Computed values

formula  symmetry  functional  formation energy [eV atom⁻¹]
orthorhombic Cu₆IrO₈  #71  r2SCAN  -0.72
trigonal Rb₄ScHf₂SnSbO₁₂  #156  PBEsol  -2.40
LiSr4AgAs2Te2  Pmmn  r2SCAN+rVV10  -1.45
cubic Ca₆Mg₁₆Zn₇  #225  r2SCAN  -0.16